r²SCAN gives volume diffusion of Hf in fcc Rh (remark: this method missed its lab check) an energy of the substitutional Hf above the most stable state of Hf there of 0.00 eV and an energy of the pair of substitutional Hf and a vacancy on Rh sites above the most stable state of Hf there of 1.67 eV.
r²SCAN gives Hf diffusion along the fcc Cu Σ3[1-10](111) STGB (remark: this method missed its lab check) an energy of the substitutional Hf above the most stable state of Hf there of 0.00 eV and an energy of the pair of substitutional Hf and a vacancy on Cu sites above the most stable state of Hf there of 0.91 eV.